DFT results

Task: estimate the r²SCAN result for an O atom (bonded to 1 In, 1 Ga and 1 Zn; 3.60 Å from the defect) at interstitial H (charge +1; as a hydroxyl; nearest metals Zn at 2.6 Å, In at 2.6 Å, In at 2.7 Å, Zn at 2.9 Å and Ga at 3.2 Å) in InGaZnO4 (amorphous, quench rate = 270 K/ps) (remark: such values missed their lab check; a learned potential made the glass; includes a lasting rearrangement of the glass).
Answer: nuclear quadrupole coupling constant C_Q of ¹⁷O 5.25 MHz and electric field gradient asymmetry parameter 0.20